sapphire (Al2O3), Ca atom occupying an Al lattice site complexed with a Cu interstitial (Ca_{Al}–Cu_{i}), charge +1, spin 1/2, about C1 symmetry, nucleus: Ca with 6 O at 2.06 to 2.31 Å, part of the defect, 3.86 Å from the atom with the most spin by r2SCAN on HSE06 geometries (remark: the isotropic part lacks core polarization) => isotropic ⁴³Ca hyperfine coupling a -0.97 MHz, axial ⁴³Ca hyperfine coupling b (A∥ = a + 2b) -0.45 MHz
GaN, Ca atom occupying a Ga lattice site complexed with a S atom occupying a N lattice site (Ca_{Ga}–S_{N}), charge +1, spin 1/2, about Cs symmetry, nucleus: Ca with 4 N at 2.18 to 2.53 Å and 1 S at 2.53 Å, part of the defect, 2.22 Å from the atom with the most spin by r2SCAN on HSE06 geometries (remark: the isotropic part lacks core polarization) => isotropic ⁴³Ca hyperfine coupling a -2.74 MHz, axial ⁴³Ca hyperfine coupling b (A∥ = a + 2b) -7.60 MHz